Compound; Symmetry; Method; Calculated bandgap energy [eV]
trigonal intermetallic In₂Au₂Sn; P-3m1, no. 164; HISS+SOC; 0.00